First-principles data

BaV2F12 in P1; SG4 (remark: doubtful); hole mass (harmonic mean over directions): 7.716 m_e
Pb2CdO2I2 in C2/m, sheet, 2 layers; r2SCAN; hole mass (harmonic mean over directions): 1.103 m_e
In3Ga3S2Te4 in Cm, 2D sheet, 2-layer slab; rVV10; hole mass (harmonic mean over directions): 1.206 m_e
YLuCl5F in I4mm; PBEsol (remark: doubtful); hole mass (harmonic mean over directions): 1.342 m_e
InSiTe3 in C2/m; r2SCAN+D3(BJ)+SOC; hole mass (harmonic mean over directions): 0.311 m_e
YTaN2O in Pmc21; PBEsol; hole mass (harmonic mean over directions): 0.892 m_e; shear modulus (Hill average): 69.19 GPa; Young's modulus (Hill average): 184.1 GPa; Poisson's ratio (Hill average): 0.330; longitudinal speed of sound in a polycrystal: 5.793 km/s
In2Al3P4Sb in Cm; PBEsol (remark: doubtful); hole mass (harmonic mean over directions): 0.241 m_e
CrAlSe3 in P21/m, 2D sheet, number of layers: 1; HISS; hole mass (harmonic mean over directions): 0.396 m_e; largest spin moment on one atom: 3.181 μB
InSbS3 in C2/m, 2D sheet, number of layers: 1; r2SCAN+D3(BJ); hole mass (harmonic mean over directions): 0.810 m_e
LiCuAlGaSe4 in I-4; SCAN+rVV10 (remark: doubtful); hole mass (harmonic mean over directions): 0.575 m_e
Sr4ZnCdO6 in C2/m; AM05 (remark: doubtful); hole mass (harmonic mean over directions): 1.579 m_e
Al2AsSb in Pmc21; HLE16; hole mass (harmonic mean over directions): 0.276 m_e
HfSeHBr in R3m; rev-vdW-DF2; hole mass (harmonic mean over directions): 0.692 m_e
LuCuO2 in R-3m; PBEsol (remark: doubtful); hole mass (harmonic mean over directions): 1.382 m_e
Cd5S2Se2Te in Cm; r2SCAN; hole mass (harmonic mean over directions): 0.308 m_e
Hf2Sn3S9Se in Cm; TASK; hole mass (harmonic mean over directions): 1.062 m_e